Calculated properties

| compound | system | functional | remark | result |
|---|---|---|---|---|
| amorphous gallium-zinc oxide (1:2 Ga:Zn) | Zn atom (bonded to 6 O; to 5 O without the defect; 3.70 Å from the defect) at interstitial H (charge -1; as H on metal; nearest metals Zn at 1.6 Å, Zn at 1.8 Å, Zn at 2.8 Å, Zn at 3.2 Å and Ga at 3.3 Å) | r2SCAN | not checked against measurements; a learned potential made the glass; usually not the lowest form at this charge; includes a lasting rearrangement of the glass; without the cell's charged background, about 0.2 eV higher per unit of positive charge; with the core hole its sign may differ | initial-state Zn 1s core-level shift (CLS) from the mean Zn binding energy in the defect-free film -0.07 eV; Zn 1s binding energy shift in the initial-state approximation, relative to the same atom without the defect -0.39 eV |
| amorphous mixed oxide of indium, gallium and zinc in the atomic proportions 5:1:6 | Zn atom (neighbours O at 1.93, 1.96, 1.99 and 2.02 Å; nearest metal Zn at 2.76 Å), non-defective cell, melt-quench realization 3 | r2SCAN | not checked against measurements; a learned potential made the glass | initial-state Zn 1s core-level shift (CLS) from the mean Zn binding energy in the defect-free film -0.08 eV |
| amorphous mixed oxide of indium, gallium and zinc in the atomic proportions 1:3:6 | Zn atom (with a share of the trapped electrons; neighbours O at 1.91 and 1.97 Å; nearest metal In at 2.61 Å; 3.76 Å from the defect) at interstitial H (charge -1; as a hydroxyl; nearest metals Zn at 2.4 Å, Zn at 2.4 Å, Zn at 2.6 Å, Ga at 2.7 Å and Ga at 2.8 Å) | r2SCAN | not checked against measurements; a learned potential made the glass; metals trap two of the electrons, and in HSE06 such forms are almost never as stable as charge +1; includes a lasting rearrangement of the glass; without the cell's charged background, about 0.2 eV higher per unit of positive charge; with the core hole its sign may differ | initial-state Zn 1s core-level shift (CLS) from the mean Zn binding energy in the defect-free film 1.25 eV; Zn 1s binding energy shift in the initial-state approximation, relative to the same atom without the defect 0.60 eV |
| a-InGaZnO4 model prepared by cooling at 3 K/ps | Zn atom (bonded to 4 O; 3.77 Å from the defect) at interstitial H (charge -1; as H on metal; nearest metals Ga at 1.6 Å, In at 2.1 Å, Zn at 2.6 Å, Zn at 3.2 Å and Zn at 3.3 Å) | r2SCAN | not checked against measurements; a learned potential made the glass; usually not the lowest form at this charge; includes a lasting rearrangement of the glass; without the cell's charged background, about 0.2 eV higher per unit of positive charge; with the core hole its sign may differ | initial-state Zn 1s core-level shift (CLS) from the mean Zn binding energy in the defect-free film 0.05 eV; Zn 1s binding energy shift in the initial-state approximation, relative to the same atom without the defect 0.13 eV |
| amorphous In-Ga-Zn oxide (In:Ga:Zn = 1:3:2) | Zn atom (bonded to 4 O; 3.93 Å from the defect) at an O vacancy holding one H (charge +1; as H on metal; the missing O was bonded to 3 Ga and 1 Zn; nearest metals Ga at 1.8 Å, Ga at 2.2 Å, Ga at 2.3 Å, Zn at 2.3 Å and Ga at 2.9 Å) | r2SCAN | not checked against measurements; a learned potential made the glass; without the cell's charged background, about 0.2 eV higher per unit of positive charge; with the core hole its sign may differ | initial-state Zn 1s core-level shift (CLS) from the mean Zn binding energy in the defect-free film 0.22 eV; Zn 1s binding energy shift in the initial-state approximation, relative to the same atom without the defect 0.19 eV |
| amorphous mixed oxide of indium, gallium and zinc in the atomic proportions 1:1:4 | Zn atom (bonded to 4 O; 3.75 Å from the defect) at interstitial H (charge -1; as H on metal; nearest metals Zn at 1.7 Å, In at 1.9 Å, Zn at 2.5 Å, In at 2.9 Å and Zn at 3.2 Å) | r2SCAN | not checked against measurements; a learned potential made the glass; usually not the lowest form at this charge; without the cell's charged background, about 0.2 eV higher per unit of positive charge; with the core hole its sign may differ | initial-state Zn 1s core-level shift (CLS) from the mean Zn binding energy in the defect-free film -0.46 eV; Zn 1s binding energy shift in the initial-state approximation, relative to the same atom without the defect -0.18 eV |
| amorphous indium-zinc oxide (1:5 In:Zn) | Zn atom (bonded to 4 O; 3.38 Å from the defect) at an O vacancy (charge 0; the missing O was bonded to 3 In; nearest metals In at 1.8 Å, In at 1.9 Å, In at 2.3 Å, Zn at 3.1 Å and Zn at 3.2 Å) | r2SCAN | not checked against measurements; a learned potential made the glass; with the core hole its sign may differ | initial-state Zn 1s core-level shift (CLS) from the mean Zn binding energy in the defect-free film 0.12 eV; Zn 1s binding energy shift in the initial-state approximation, relative to the same atom without the defect 0.01 eV |
| amorphous mixed oxide of indium, gallium and zinc in the atomic proportions 2:1:1 | Zn atom (bonded to 4 O; 3.10 Å from the defect) at interstitial H (charge -1; as H on metal; nearest metals In at 1.8 Å, Zn at 2.0 Å, In at 2.8 Å, In at 2.9 Å and Ga at 2.9 Å) | r2SCAN | not checked against measurements; a learned potential made the glass; usually not the lowest form at this charge; without the cell's charged background, about 0.2 eV higher per unit of positive charge; with the core hole its sign may differ | initial-state Zn 1s core-level shift (CLS) from the mean Zn binding energy in the defect-free film -0.40 eV; Zn 1s binding energy shift in the initial-state approximation, relative to the same atom without the defect -0.02 eV |
| amorphous indium-zinc oxide (1:1 In:Zn) | Zn atom (bonded to 4 O; 2.25 Å from the defect) at an O vacancy holding one H (charge -1; as H on metal; the missing O was bonded to 4 In; nearest metals In at 1.9 Å, In at 2.1 Å, In at 2.3 Å, In at 2.6 Å and Zn at 3.1 Å) | r2SCAN | not checked against measurements; a learned potential made the glass; it may ionize in a larger cell; metals trap two of the electrons, and in HSE06 such forms are almost never as stable as charge +1; without the cell's charged background, about 0.2 eV higher per unit of positive charge; with the core hole its sign may differ | initial-state Zn 1s core-level shift (CLS) from the mean Zn binding energy in the defect-free film -0.04 eV; Zn 1s binding energy shift in the initial-state approximation, relative to the same atom without the defect 0.02 eV |
| amorphous In-Zn oxide (In:Zn = 1:2) | Zn atom (bonded to 4 O; 3.46 Å from the defect) at an O vacancy (charge +2; the missing O was bonded to 4 In; nearest metals In at 2.1 Å, In at 2.2 Å, In at 2.4 Å, In at 2.8 Å and Zn at 3.0 Å) | r2SCAN | not checked against measurements; a learned potential made the glass; includes a lasting rearrangement of the glass; without the cell's charged background, about 0.2 eV higher per unit of positive charge; with the core hole its sign may differ | initial-state Zn 1s core-level shift (CLS) from the mean Zn binding energy in the defect-free film 0.12 eV; Zn 1s binding energy shift in the initial-state approximation, relative to the same atom without the defect 0.25 eV |
| amorphous In-Zn oxide (In:Zn = 1:3) | Zn atom (bonded to 4 O; 2.69 Å from the defect) (the higher in shift of 2 such) at an O vacancy holding one H (charge +1; as H on metal; the missing O was bonded to 2 In and 1 Zn; nearest metals Zn at 1.8 Å, In at 2.1 Å, Zn at 2.7 Å, In at 2.7 Å and Zn at 2.9 Å) | r2SCAN | not checked against measurements; a learned potential made the glass; includes a lasting rearrangement of the glass; without the cell's charged background, about 0.2 eV higher per unit of positive charge; with the core hole its sign may differ | initial-state Zn 1s core-level shift (CLS) from the mean Zn binding energy in the defect-free film 0.03 eV; Zn 1s binding energy shift in the initial-state approximation, relative to the same atom without the defect -0.05 eV |
| amorphous Ga-Zn oxide (Ga:Zn = 2:1) | Zn atom (bonded to 4 O; 4.00 Å from the defect) (the higher in shift of 2 such) at an O vacancy (charge 0; the missing O was bonded to 3 Ga; nearest metals Ga at 1.4 Å, Ga at 1.6 Å, Ga at 2.3 Å, Ga at 3.4 Å and Zn at 3.4 Å) | r2SCAN | not checked against measurements; a learned potential made the glass; with the core hole its sign may differ | initial-state Zn 1s core-level shift (CLS) from the mean Zn binding energy in the defect-free film 0.05 eV; Zn 1s binding energy shift in the initial-state approximation, relative to the same atom without the defect -0.08 eV |
| amorphous gallium-zinc oxide (1:5 Ga:Zn) | Zn atom (bonded to 4 O; 3.97 Å from the defect) at an O vacancy (charge 0; the missing O was bonded to 4 Zn; nearest metals Zn at 1.5 Å, Zn at 1.6 Å, Zn at 2.3 Å, Zn at 2.4 Å and Zn at 3.6 Å) | r2SCAN | not checked against measurements; a learned potential made the glass; with the core hole its sign may differ | initial-state Zn 1s core-level shift (CLS) from the mean Zn binding energy in the defect-free film -0.73 eV; Zn 1s binding energy shift in the initial-state approximation, relative to the same atom without the defect -0.06 eV |
| amorphous In-Ga-Zn oxide (In:Ga:Zn = 1:1:2) | Zn atom (bonded to 4 O; 3.41 Å from the defect) at interstitial H (charge -1; as H on metal; nearest metals Zn at 1.7 Å, Zn at 1.7 Å, Zn at 2.7 Å, In at 2.9 Å and Zn at 3.0 Å) | r2SCAN | not checked against measurements; a learned potential made the glass; usually not the lowest form at this charge; without the cell's charged background, about 0.2 eV higher per unit of positive charge; with the core hole its sign may differ | initial-state Zn 1s core-level shift (CLS) from the mean Zn binding energy in the defect-free film -0.53 eV; Zn 1s binding energy shift in the initial-state approximation, relative to the same atom without the defect 0.17 eV |